compound	symmetry	case	method	remark	result
YCoAl2	Cmcm	(001) surface, 10.5 Å film	SOGGA	-	electron work function 3.97 eV
Mg4GaSn intermetallic	-	(101)-oriented slab, around 11 Å thick, {111} surface in the parent cubic setting	GGA-PBEsol	-	cell length a 4.643 Å; lattice parameter b 8.116 Å; ⟨dNN⟩ 2.786 Å; geometric thickness (center to center of the outermost atoms) 9.143 Å
V5GaGe2	C2/c	neutral Ge-on-V antisite (6-fold site), 32-atom cell	r2SCAN+SOC	-	near-Fermi-level density of states (DOS, window half-width ≈ 0.4 eV) 0.755 states/eV per atom
AlGa5N3As3	P31m	Sn_As center (next to 1 Al and 3 Ga), 1 of 9 replaced	DFT-LDA	-	near-Fermi-level density of states (DOS, window half-width ≈ 0.4 eV) 0.192 states/eV per atom
SnRbSe2S	P-1	-	MACE-MPA-0 (machine-learned potential)	-	K0 15 GPa
Sn3Ge4 (tin germanide)	C2/m	-	PET-MAD-S 1.6 (machine-learned potential)	-	average volume per atom 28.2 Å3/atom
MgLaNi2P2 (magnesium lanthanum nickel phosphide)	P-3m1	(11-20) slab, thickness t = 7.9 Å	r2SCAN+rVV10	-	near-Fermi-level density of states (DOS, window half-width ≈ 0.2 eV) 0.576 states/eV per atom
InCu2Se2S	Cc	(010) slab, thickness t = 5.9 Å	GGA-PBEsol	-	electron work function 5.58 eV
CaSn2Te3 (calcium tin telluride)	-	(001)-oriented slab, ~13 Å thick ({110} of the parent cubic lattice), outermost Te replaced by S	optB88-vdW	-	EA 4.33 eV
Sr2CoVO6 (strontium cobalt vanadium oxide)	Fm-3m	-	GGA-PBEsol	-	cell length a 7.538 Å; calculated density 5.911 g/cm^3; ⟨dNN⟩ 2.037 Å; mean separation ⟨d⟩ between strontium and its 12 closest neighbors 2.665 Å
TeSe2	C2/m	sheet, 2 layers	evGW0@r2SCAN	-	theoretical minimum direct band gap 2.385 eV
ZrPd4Al3 intermetallic	R-3m	-	EAM (force field)	doubtful: it relaxed to a cell whose proportions differ from the given one's by over 8%	average volume per atom 17.1 Å3/atom
CsTlTe	P3m1	(11-20) surface, 7.5 Å film	PET-MAD-S 1.6 (machine-learned potential)	-	γ_surf 0.18 J/m2
Hf2TiInN (hafnium titanium indium nitride)	P4/mmm	V_Ti[0] center, 30-atom cell, chemical potentials of the pure elements	GGA-PBEsol	-	formation energy E_f 1.95 eV
A15 CoV3	-	Cr_V center, 1 of 24 replaced	r²SCAN	-	ΔE_sub 0.67 eV
Ni5AsSe2	Fmmm	-	r2SCAN+D3(BJ)	-	cell length a 5.125 Å; lattice parameter b 5.120 Å; c 17.38 Å; calculated density 7.665 g/cm^3; ⟨dNN⟩ 2.353 Å; mean separation ⟨d⟩ between selenium and its 4 closest neighbors 2.311 Å
Pt3SSe2Te3	Cm	two-dimensional crystal, 1-layer slab	HSE	-	theoretical band-gap energy 1.43 eV
ScSr2O3Cl	P4/nmm	(100) slab, thickness t = 10.2 Å	vdW-DF2	doubtful: it includes the strain energy of another functional's geometry	γ_surf 0.94 J/m2
HgRb2GeSe4	I-4	(100) slab, thickness t = 3.9 Å	PET-OMat-S (machine-learned potential)	-	γ_surf 0.17 J/m2
ordered Ba0.25Ca0.75ZnSn	C2/m	-	r²SCAN	doubtful: it includes the strain energy of another functional's geometry	formation energy per atom -0.55 eV per atom
TlHfS2Cl	P21/m	(010) surface, 12.8 Å film	HSE	-	EA 4.01 eV
BaSrPdAl intermetallic	R3m	(11-20) slab, thickness t = 11.0 Å	r2SCAN+D3(BJ)	-	γ_surf 0.66 J/m2
RuCo5Ni intermetallic	R3m	(11-20) slab, thickness t = 3.8 Å	PET-OMat-S (machine-learned potential)	-	γ_surf 2.46 J/m2
SrMg5Se6 (strontium magnesium selenide)	C2/m	-	PET-OMAD-S+D3(BJ) (machine-learned potential)	-	average volume per atom 20.9 Å3/atom
HfNb7Al2C6 (hafnium niobium aluminum carbide)	P3m1	-	rMS-RPBEl	-	near-Fermi-level density of states (DOS, window half-width ≈ 0.4 eV) 0.243 states/eV per atom
Y3Ag3Al8 intermetallic	C2/m	Si_Al center (5-fold site), 1 of 16 replaced	optB88-vdW	doubtful: it includes the strain energy of another functional's geometry	ΔE_sub 0.38 eV
Ru2AuAl3 intermetallic	P4/mmm	(110) slab, thickness t = 10.9 Å	GGA-PBEsol	-	electron work function 4.83 eV
Ta2ZrSiC4	P3m1	(11-20) slab, thickness t = 5.0 Å	GGA-PBEsol	-	γ_surf 1.92 J/m2
Mo6Ni7 intermetallic	R-3m	(10-11) slab, thickness t = 4.0 Å	DFT-LDA	-	near-Fermi-level density of states (DOS, window half-width ≈ 0.2 eV) 1.218 states/eV per atom
Pd7B3 (palladium boride)	P63mc	P_B center, 1 of 12 replaced	vdW-DF2	-	near-Fermi-level density of states (DOS, window half-width ≈ 0.4 eV) 0.376 states/eV per atom
Ti4W	P21/m	-	r²SCAN	-	cell length a 5.213 Å; lattice parameter b 4.603 Å; c 7.148 Å; calculated density 7.411 g/cm^3; ⟨dNN⟩ 2.625 Å; ∠(a, c) of the conventional cell 101.3 deg
CaMg5Ga2 intermetallic	Immm	-	SevenNet-0 (machine-learned potential)	doubtful: it relaxed to a cell whose proportions differ from the given one's by over 8%; without LO-TO splitting	maximum zone-center phonon frequency (no LO-TO splitting) 227 cm⁻¹